Calculated properties

dissociation of adsorbed N$_2$O into adsorbed NO and N on Rh(111) / r2SCAN+rVV10//rev-vdW-DF2 (remark: the same calculation in rev-vdW-DF2 missed its lab check; the slab's lower magnetic state isn't used) / activation barrier from the adsorbed reactant: 0.16 eV / energy of the transition state relative to the gas-phase reactant: -0.63 eV
HfCl$_4$ + SiHCl$_3$ → Hf(SiCl$_3$)Cl$_3$ + HCl (silylation, gas phase) / transition-state theory with Eckart tunneling on CCSD(T)//ωB97X-D3(BJ) (remark: not checked against measurements; its basis overbinds saddles with such heavy atoms, so the barrier is probably too low) / log10 of the rate constant in cm³ molecule⁻¹ s⁻¹ (100 °C, high-pressure limit): -43.0 / log10 of the rate constant in cm³ molecule⁻¹ s⁻¹ (200 °C, high-pressure limit): -36.9 / log10 of the rate constant in cm³ molecule⁻¹ s⁻¹ (300 °C, high-pressure limit): -33.0 / log10 of the rate constant in cm³ molecule⁻¹ s⁻¹ (400 °C, high-pressure limit): -30.2
α-cristobalite SiO2(101) with 2.4 OSiMe3 and 2.4 OH per nm², etch step (*O)Si(CH3)3 + HF(g) → *OH + SiF(CH3)3(g) (HF breaking the last Si-O back bond), 1.63 nm² cell / transition-state theory on rev-vdW-DF2//r2SCAN+rVV10 (remark: r2SCAN+rVV10 missed its lab check on barriers) / log10 of the rate of crossing the barrier in s⁻¹ (from the gas at 1 Torr, per free site, 25 °C): -11.1 / log10 of the rate of crossing the barrier in s⁻¹ (from the gas at 1 Torr, per free site, 250 °C): -5.4 / log10 of the rate of crossing the barrier in s⁻¹ (from the gas at 1 Torr, per free site, 600 °C): -2.3 / log10 of the rate constant of crossing the barrier in s⁻¹ (from the adsorbed state, 25 °C): -9.2 / log10 of the rate constant of crossing the barrier in s⁻¹ (from the adsorbed state, 250 °C): 0.2 / log10 of the rate constant of crossing the barrier in s⁻¹ (from the adsorbed state, 600 °C): 5.2
H$_3$PO$_4$ attack on the germanium model cluster GeH$_2$(GeH$_3$)-GeH$_3$ with Ge–Ge bond rupture in aqueous solution, 3 extra explicit H2O, [etchant] = 1 M, direct, adduct-free alternative to the lowest pathway found / PBE0-D3(BJ)/SMD//B3LYP-D4 (remark: this method missed its lab check; ωB97M-V's barriers for Ge and SiGe are far above those from measured etch rates) / Gibbs energy barrier at 25 °C (largest rise from the reactants or any minimum reached first): 168.6 kJ/mol
Be-alloyed rock-salt MgO containing 1 Be in place of Mg per 16 formula units, (001) film clamped to the lattice of VN, space group Cm, pseudocubic axes a ≤ b / LDA (remark: not checked against measurements; includes local shifts around the defects) / mean polar displacement of Mg along a: 0.009 Å / mean polar displacement of Mg along b: 0.009 Å / mean polar displacement of Mg along c: 0.020 Å / ionic polarization from formal charges: 8.6 μC/cm²
amorphous In-Ga-Zn-O (In:Ga:Zn = 1:3:6), O atom (bonded to 2 Ga; 3.77 Å from the defect) at an O vacancy holding one H (charge +1; as H on metal; the missing O was bonded to 2 Ga and 1 Zn; nearest metals Ga at 1.8 Å, Zn at 2.3 Å, Ga at 2.3 Å, Zn at 3.1 Å and Ga at 3.1 Å) / LAK on r2SCAN geometries (remark: such values missed their lab check; a learned potential made the glass; the sign means little, as η is near 1) / quadrupole coupling C_Q of ¹⁷O: 4.95 MHz
pair of neutral Nb and Ba atoms in vacuum, lowest electronic state found, relative to the separated-atom limit / scalar-relativistic MP2 (remark: not checked against measurements) / interaction energy (0.35 Å apart): 8664.6 eV / interaction energy (0.4 Å apart): 5965.0 eV / interaction energy (0.45 Å apart): 4296.9 eV / interaction energy (0.5 Å apart): 3192.2 eV / interaction energy (0.6 Å apart): 1828.7 eV / interaction energy (0.7 Å apart): 1061.4 eV
H_i defect in amorphous In-Ga-Zn oxide, cation ratio In:Ga:Zn = 2:2:1, H bound to a pair of In atoms at distances of 2.27 and 2.35 Å, q = 0, no O closer to H than the one at 2.10 Å / r²SCAN (remark: a learned potential made the glass) / Bader charge of H: -0.09 e
hydroxylated m-ZrO$_2$($\bar{1}$11) with 4.5 bridging OH/nm², reaction O-H* + Hf(NMe2)4 → O-Hf(NMe2)3* + HNMe2 (Hf(NMe2)4 = tetrakis(dimethylamido)hafnium) at a full inhibitor layer of (dimethylamino)trimethylsilane (bound by SiMe3(NMe2) + H* → SiC3H9* + C2H7N; 3.0 per nm²), less one molecule per cell,, A = 1.33 nm², P = 10 Pa / transition-state theory on r2SCAN+rVV10 (remark: not checked against measurements; with estimated vibrations) / log10 of the net rate per site in s⁻¹, ignoring competing reactions (150 °C): -1.5 / log10 of the net rate per site in s⁻¹, ignoring competing reactions (250 °C): -2.4 / log10 of the net rate per site in s⁻¹, ignoring competing reactions (350 °C): -3.0
low-density a-InGaZnO$_4$ model with ρ = 5.24 g·cm⁻³, Zn atom (bonded to 4 O at 1.94 to 2.18 Å), defect-free, melt-quenched sample 8 / LAK on r2SCAN geometries (remark: such values missed their lab check; a learned potential made the glass) / quadrupole coupling C_Q of ⁶⁷Zn: 34.2 MHz
nickel on the nitrogen site in freestanding monolayer h-BN / rev-vdW-DF2 (remark: not checked against measurements) / formation energy when neutral (from fcc Ni and N2 gas): 7.45 eV
W-doped SnO$_2$ (P42/mnm, 4.17% of Sn sites substituted, 1.1×10²¹ cm⁻³), periodic neutral impurities, r2SCAN lattice of the undoped host, spin-orbit coupling neglected / LAK on r2SCAN geometries (remark: not checked against measurements; dopant states pin the Fermi level, so the carrier count is an estimate) / shift of the valence band edge on doping (aligned at the host's cores): -0.037 eV / spectral weight kept by the valence band edge: 99 % / share of the valence band edge on W: 0.0 % / spin splitting of the valence band edge (minority minus majority): 0.000 eV / shift of the conduction band edge on doping (aligned at the host's cores): 0.082 eV / spectral weight kept by the conduction band edge: 95 %